DFT results

Task: estimate the r2SCAN result for CaZnSiO4 (space group Cmcm).
Answer: dE_g/dP 34.3 meV/GPa, theoretical band gap volume deformation potential -4.38 eV, theoretical slope of the minimum direct gap vs. ln(V/V_0) -4.17 eV and bulk modulus 128 GPa

Task: estimate the HSE06 result for NiFrO2 (space group C2/m).
Answer: theoretical band-gap energy 3.1 eV

Task: estimate the HSE06 result for Li3Cr2VO6 (space group C2/m).
Answer: theoretical min. direct gap 3.16 eV

Q: What does r2SCAN give for ScYAs (space group P4/nmm)?
A: The d ln μ/d ln V of the magnetic moment μ is 4.82 and the bulk modulus is 82.4 GPa.

Q: What does r2SCAN give for Au15Ca2Sb2 (space group R-3m)?
A: The bare conduction-electron plasma energy E_p is 4.06 eV, the minimum unscreened plasma energy over polarizations is 3.47 eV, the plasmonic figure of merit −ε′/ε″ at 633 nm is 0.67, the opaque-surface solar absorptance α_sol is 33 %, the daylight transmittance of a 10 nm film is 31 % and the bandwidth of hyperbolic dispersion is 0.00 eV.

Q: What does r2SCAN+rVV10 give for Rb2SbBr5 (space group I4mm)?
A: The per-atom electron population of the occupied Rb(4p) states is 6.0, the barycentre of the filled part of the Rb 4p band referenced to the valence band edge E_v is -9.83 eV, the per-atom electron population of the occupied Sb(5s) states is 1.9, the barycentre of the filled part of the Sb 5s band referenced to the valence band edge E_v is -7.63 eV, the per-atom electron population of the occupied Sb(5p) states is 2.3 and the per-atom electron population of the occupied Br(4p) states is 5.5.

Task: estimate the r2SCAN+rVV10 result for SnHPO4 (space group P2_1/c).
Answer: per-atom electron population of the occupied Sn(5s) states 1.8, barycentre of the filled part of the Sn 5s band referenced to the valence band edge E_v -3.47 eV, per-atom electron population of the occupied Sn(5p) states 1.0, barycentre of the filled part of the Sn 5p band referenced to the valence band edge E_v -3.78 eV, per-atom electron population of the occupied H(1s) states 0.4 and barycentre of the filled part of the H 1s band referenced to the valence band edge E_v -8.78 eV

Q: What does r2SCAN+rVV10 give for Ba2SiS4 (space group Pnma)?
A: The electron effective mass m_e* along the b direction is 0.40 m_0, the conduction-band effective mass along c is 0.89 m_0 and the conduction-band effective mass along a is 3.1 m_0.

Q: What does r2SCAN give for Rh14Sr5B10 (space group Fmmm)?
A: The reflectivity at 450 nm is 42 %, the reflectivity at 550 nm is 47 %, the reflectivity at 633 nm is 49 % and the reflectivity at 650 nm is 49 %.

Q: What does r2SCAN give for V3IrN (space group Cmcm)?
A: The product of resistivity and electron mean free path along the least favourable axis is 30.0 ×10⁻¹⁶ Ω m².

Q: What does r2SCAN+rVV10 give for C21H19N3O4 (space group P1)?
A: The dE_g/dP is -93.3 meV/GPa, the theoretical band gap volume deformation potential is 1.15 eV, the theoretical slope of the minimum direct gap vs. ln(V/V_0) is 1.17 eV and the bulk modulus is 12.3 GPa.

Q: What does r2SCAN give for Ni2Ge (space group P-1)?
A: The bandwidth of hyperbolic dispersion is 0.00 eV and the mean interband ε″ (800–2500 nm) is 41.

Task: estimate the r2SCAN+rVV10 result for Cd2BaK2Te4 (space group C2/m).
Answer: average volume per atom 38 Å^3/atom

Task: estimate the r2SCAN result for CrNi3Se4 (space group P-43m).
Answer: per-atom electron population of the occupied Ni(3d) states 8.8, occupied Ni 3d band center relative to the Fermi level -1.92 eV, per-atom electron population of the occupied Cr(3d) states 5.2, occupied Cr 3d band center relative to the Fermi level -2.44 eV, per-atom electron population of the occupied Se(4p) states 4.5 and occupied Se 4p band center relative to the Fermi level -4.14 eV

Q: What does r2SCAN give for CaMg4Cu2 (space group P42/mnm)?
A: The DOS at E_F is 0.39 per eV per atom.

Task: estimate the r2SCAN result for HgTl2F4 (space group Cmmm).
Answer: n-type DOS effective mass 0.60 m_0, conduction band effective density of states N_c at room temperature 1.2e+19 cm⁻³, splitting between the lowest and second-lowest conduction bands 1.43 eV, effective mass of a hole (m*_h) 0.72 m_0, hole density-of-states effective mass 0.80 m_0 and N_V (300 K) 1.8e+19 cm⁻³

Task: estimate the r2SCAN+rVV10 result for La8P3Se4F (space group R-3m).
Answer: spectral position of the reflectivity minimum 610 nm and reflectance at the dip 9 %

Q: What does r2SCAN give for In7AgCa2 (space group P-4m2)?
A: The reflectivity at 450 nm is 68 %, the reflectivity at 550 nm is 62 %, the reflectivity at 633 nm is 63 % and the reflectivity at 650 nm is 62 %.

Q: What does r2SCAN give for Cu4Ce3Ge4 (space group Immm)?
A: The d_NN(Cu–Cu) is 2.47 Å, the nearest-neighbour Cu–Ge distance is 2.50 Å, the d_NN(Ge–Ge) is 2.50 Å and the nearest-neighbour Ce–Ge distance is 3.02 Å.

Q: What does r2SCAN give for Ca2Pt3AuZn4 (space group P-4m2)?
A: The nearest-neighbour Pt–Zn distance is 2.46 Å, the nearest-neighbour Au–Zn distance is 2.57 Å and the nearest-neighbour Ca–Pt distance is 3.12 Å.

Task: estimate the r2SCAN result for Mn2SrPN2 (space group P2_1).
Answer: mean Bader basin volume V_Bader of Sr 19.6 Å^3, mean Bader basin volume V_Bader of Mn 10.4 Å^3, mean Bader basin volume V_Bader of P 28.6 Å^3 and mean Bader basin volume V_Bader of N 18.4 Å^3

Q: What does r2SCAN+rVV10 give for Ca5GeSe6 (space group C2/m)?
A: The E_hull is 40 meV atom⁻¹, the E_coh is 4.56 eV per atom and the theoretical density is 4.09 g/cm^3.

Task: estimate the r2SCAN result for GaRh4Ge3 (space group R3).
Answer: elastic constant C15 -3.8 GPa

Q: What does r2SCAN+rVV10 give for RaSbO2At (space group Cmcm)?
A: The zz component of the Ra electric-field-gradient tensor in its principal axis system is -10.3 ×10²¹ V/m², the asymmetry parameter of the electric field gradient at Ra is 0.59, the zz component of the Sb electric-field-gradient tensor in its principal axis system is -25.9 ×10²¹ V/m², the asymmetry parameter of the electric field gradient at Sb is 0.33, the unsigned quadrupole coupling constant (QCC) of Sb is 340 MHz and the highest Sb NQR frequency is 99.8 MHz.